| crystal | system | method | remark | result |
|---|---|---|---|---|
| the reaction Ru(tmm)(CO)3* → Ru(CH2C(CH)CH2)(CO)3* + H* on Ru(0001) precovered with 7.5 H per nm² | 1.59 nm² cell, tmm: trimethylenemethane | harmonic transition-state theory on rev-vdW-DF2 | this method missed its lab check on clean surfaces' barriers; may be too fast, as any rise to the separated fragments isn't counted | log10 of the reactive sticking probability at 300 °C, assuming no blocking by the layer 0.0 |
| reaction Rh(acac)(cod)* → Rh(CH3C(O)CHC(CH2)O)(cod)* + H* on Rh(111) precovered with 5.7 NH per nm² | 1.57 nm² cell, acac: acetylacetonate, cod: 1,5-cyclooctadiene | harmonic transition-state theory on rev-vdW-DF2 | this method missed its lab check on clean surfaces' barriers; any barrier to entering the layer is left out; may be too fast, as any rise to the separated fragments isn't counted | log10 of the reactive sticking probability at 300 °C, assuming no blocking by the layer -6.9 |
| reaction Mo(N(CH3)2)4* → Mo(N(CH3)2)3* + N(CH3)2* on Mo(110) precovered with 3.4 C2H5 per nm² | 1.75 nm² cell | harmonic transition-state theory on RPBE//rev-vdW-DF2 | may be too fast, as any rise to the separated fragments isn't counted | log10 of the reactive sticking probability at 300 °C, assuming no blocking by the layer -27.4 |
| AlH(CH3)2* → AlH(CH3)* + CH3* on CH3-precovered, Al-terminated θ-CuAl2(001) (6.8 CH3/nm²) | 1.46 nm² cell | harmonic transition-state theory on optB88-vdW//rev-vdW-DF2 | the same calculation in rev-vdW-DF2 missed its lab check on clean surfaces' barriers; the saddle has no imaginary mode on a rigid slab; the surface itself rearranges; the layer rearranges into a higher form than its reference, and a lower one may exist | log10 of the reactive sticking probability at 300 °C, assuming no blocking by the layer -4.9 |
| the reaction HCHO* → HCO* + H* on Ir(111) precovered with 13.6 F per nm² | 1.03 nm² cell | harmonic transition-state theory on optB88-vdW//rev-vdW-DF2 | the same calculation in rev-vdW-DF2 missed its lab check on clean surfaces' barriers; any barrier to entering the layer is left out | log10 of the reactive sticking probability at 300 °C, assuming no blocking by the layer 0.0 |
| H loss from Si3H8* to give SiH3SiH2SiH2* and H* on the Si-terminated (210) facet of TiSi (axis convention b < c < a) | - | harmonic transition-state theory on optB88-vdW//rev-vdW-DF2 | the same calculation in rev-vdW-DF2 missed its lab check on barriers; it probably has a faster way to split | log10 of the reaction probability per incident gas molecule at 300 °C 0.0 |
| splitting of surface-bound HCl into surface-bound Cl and H on (112)-oriented, Si-terminated tetragonal MoSi2 predosed with fluorine to a surface density of 9.7 atoms/nm² | 1.24 nm² cell | harmonic transition-state theory on rev-vdW-DF2 | this method missed its lab check on clean surfaces' barriers; the surface itself rearranges; may include a further rebuilding of the surface; any barrier to entering the layer is left out | log10 of the reactive sticking probability at 300 °C, assuming no blocking by the layer -4.3 |
| reaction Al(CH3CH(CH2)CH3)3* → Al(CH3CH(CH2)CH3)2* + CH3CH(CH2)CH3* on Al/Ni-terminated NiAl(110) precovered with 3.0 (Cp) per nm² | 1.64 nm² cell | harmonic transition-state theory on optB88-vdW//rev-vdW-DF2 | the same calculation in rev-vdW-DF2 missed its lab check on clean surfaces' barriers; the barrier may be too high, as the path starts above the reactants' lowest state; the saddle has no imaginary mode on a rigid slab; may be too fast, as any rise to the separated fragments isn't counted | log10 of the reactive sticking probability at 300 °C, assuming no blocking by the layer -11.4 |
| dissociation of Al(iPr-AMD)I2* into AlI2* and iPr-AMD* on the Al/Co-terminated CoAl(110) surface | iPr-amd: N,N'-diisopropylacetamidinate | harmonic transition-state theory on r2SCAN+rVV10//rev-vdW-DF2 | the same calculation in rev-vdW-DF2 missed its lab check on barriers; only an estimate, as no saddle converged; the slab's lower magnetic state isn't used; further bonds break past the saddle | log10 of the reaction probability per incident gas molecule at 300 °C -6.8 |